{"compound": "W4Mo", "space_group": "#69", "system": "(010) surface, film thickness 8.9 Å", "method": "r2SCAN", "remark": "doubtful", "electronic DOS in a window of about ±0.2 eV centered on the Fermi energy [states/eV per atom]": 0.734}
{"compound": "α-Ti", "space_group": "P63/mmc", "method": "PBEsol", "electronic DOS in a window of about ±0.2 eV centered on the Fermi energy [states/eV per atom]": 1.058}